First-principles data

Q: What does rev-vdW-DF2 give for the band of the antisymmetric Hf-O stretch of O bonded to three Hf (mixed with the skeletal bend at Hf bonded to seven O; one mode per cell) at the reacting site before the step HfCl3* → HfCl2* + Cl* (earlier: HfCl4 dissociates at its bond to Cl) on adsorbate-free monoclinic HfO2(-111) (1.3 nm² per periodic cell)?
A: The average length of the stretching bonds is 1.961 Å.

Task: estimate the GGA-PBEsol result for the band of the symmetric Hf-Cl stretch of Cl bonded to Hf (mixed with the antisymmetric In-O stretch of OH bonded to three In; one mode per cell) at the reacting site after the step O-H* + HfCl4 → O-HfCl3* + HCl on hydroxylated bixbyite In2O3(111), with 3.4 bridging OH per nm² (1.8 nm² cell) (remark: the product may have lower forms).
Answer: average length of the stretching bonds 2.405 Å

Q: What does rev-vdW-DF2 give for the band of the Si-N stretch of NH bonded to Hf and Si (one mode per cell) at the reacting site after the step N-H* + Hf(NMe2)4 → N-Hf(NMe2)3* + HNMe2 on β-phase Si3N4 (10-10) surface with areal densities of 4.5 NH2/nm² and 4.5 NH/nm² (1.3 nm² per periodic cell) (remark: the product may have lower forms)?
A: The average length of the stretching bonds is 1.707 Å.

Q: What does rev-vdW-DF2 give for the band of the antisymmetric Si-C stretch of CH3 bonded to Si (mixed with the rock of CH3 bonded to Si; 2 modes per cell) at the reacting site after the step N-H* + SiMe3(NMe2) → N-SiMe3* + HNMe2 on NH2/H-terminated GaN(10-10) (one NH2 on each surface Ga, one H on each surface N) (1.0 nm² per periodic cell) (remark: the product may have lower forms)?
A: The average length of the stretching bonds is 1.887 Å.